DFT results

Crystal; Symmetry; Case; Method; Remark; Result
PbSiCSn; R3m; lattice fixed to that of GeSiCSn; DFT-PBE; -; mean density of states in a window of roughly ±0.2 eV centred on E_F 0.288 states/eV per atom
SnCuO2; P4mm; -; rev-vdW-DF2; -; "mean density of states in a window of roughly ±0.2 eV centred on E_F 0.435 states/eV per atom; mean carrier speed at the Fermi energy 3.294 10⁵ m/s"
CdGeAs4P2; P-6m2; at 3 GPa; DFT-r2SCAN; doubtful; mean density of states in a window of roughly ±0.2 eV centred on E_F 0.303 states/eV per atom
rock salt niobium monocarbide; Fm-3m; -; DFT-r2SCAN; -; "mean density of states in a window of roughly ±0.2 eV centred on E_F 0.363 states/eV per atom; mean carrier speed at the Fermi energy 8.253 10⁵ m/s"
Sn4Co3Au; C2/m; -; DFT-PBEsol; -; mean density of states in a window of roughly ±0.2 eV centred on E_F 0.613 states/eV per atom
PdNiGeSi; Pm; under biaxial strain of -2% in the (100) plane; DFT-PBE; -; mean density of states in a window of roughly ±0.2 eV centred on E_F 0.264 states/eV per atom
Sn2Zn3Ag3; Pmm2; -; r2SCAN+SOC; -; mean density of states in a window of roughly ±0.2 eV centred on E_F 0.273 states/eV per atom
NiCoFeMn; P4mm; lattice fixed to that of MnFePdNi; DFT-PBEsol; -; "mean density of states in a window of roughly ±0.2 eV centred on E_F 1.116 states/eV per atom; mean carrier speed at the Fermi energy 2.472 10⁵ m/s; spin polarization near E_F -49.37 %; maximum spin magnetic moment on a single atom 3.360 Bohr magnetons"
WHfN2; P3m1; -; DFT-PBE; -; "mean density of states in a window of roughly ±0.2 eV centred on E_F 0.254 states/eV per atom; mean carrier speed at the Fermi energy 2.302 10⁵ m/s"
PtCr3; P63/mmc; -; DFT-PBEsol; -; mean density of states in a window of roughly ±0.2 eV centred on E_F 1.228 states/eV per atom
Pt2Pd2GeSi3; Pm; -; DFT (LDA); -; mean density of states in a window of roughly ±0.2 eV centred on E_F 0.247 states/eV per atom
Al4Ti3Nb; Pmmm; lattice fixed to that of NbTi3Si4; SCAN; -; mean density of states in a window of roughly ±0.2 eV centred on E_F 0.671 states/eV per atom
TiMo; Pm-3m; lattice fixed to that of NbTi; BLYP; -; "mean density of states in a window of roughly ±0.2 eV centred on E_F 2.123 states/eV per atom; mean carrier speed at the Fermi energy 3.546 10⁵ m/s; elastic modulus C11 127.2 GPa; elastic modulus C12 93.88 GPa; elastic modulus C44 -13.14 GPa"
β-GaNi; -; -; DFT-PBEsol; -; "mean density of states in a window of roughly ±0.2 eV centred on E_F 0.455 states/eV per atom; mean carrier speed at the Fermi energy 6.705 10⁵ m/s"
MoZrSiGe; Pmmm; at 12 GPa; DFT-r2SCAN; -; "mean density of states in a window of roughly ±0.2 eV centred on E_F 0.483 states/eV per atom; mean carrier speed at the Fermi energy 6.104 10⁵ m/s"
Ga4C; P-43m; at 2 GPa; LDA+SOC; -; mean density of states in a window of roughly ±0.2 eV centred on E_F 0.313 states/eV per atom
rock salt indium(III) phosphide; -; -; revPBE; -; "mean density of states in a window of roughly ±0.2 eV centred on E_F 0.524 states/eV per atom; mean carrier speed at the Fermi energy 7.115 10⁵ m/s"
zinc blende hafnium mononitride; -; -; LAK; -; "mean density of states in a window of roughly ±0.2 eV centred on E_F 0.297 states/eV per atom; mean carrier speed at the Fermi energy 7.896 10⁵ m/s"
Ge5C3; P3m1; -; GFN1-xTB (tight binding); -; mean density of states in a window of roughly ±0.2 eV centred on E_F 0.103 states/eV per atom
MoTiC2; R-3m; at 9 GPa; DFT-PBE; -; "mean density of states in a window of roughly ±0.2 eV centred on E_F 0.328 states/eV per atom; mean carrier speed at the Fermi energy 5.291 10⁵ m/s"
W2TiSi2C5; R3m; -; vdW-DF2; -; mean density of states in a window of roughly ±0.2 eV centred on E_F 0.454 states/eV per atom
NbVO4; P-4m2; -; DFT-PBE; doubtful; "mean density of states in a window of roughly ±0.2 eV centred on E_F 0.236 states/eV per atom; spin polarization near E_F 82.18 %"
RhFe3N; Pm-3m; -; DFT (LDA); -; "mean density of states in a window of roughly ±0.2 eV centred on E_F 1.273 states/eV per atom; spin polarization near E_F -4.07 %; maximum spin magnetic moment on a single atom 1.841 Bohr magnetons"
zinc germanium nitride (ZnGeN2); P-6m2; lattice fixed to that of ZnSiN2; LDA (VWN); -; "mean density of states in a window of roughly ±0.2 eV centred on E_F 0.277 states/eV per atom; mean carrier speed at the Fermi energy 4.416 10⁵ m/s"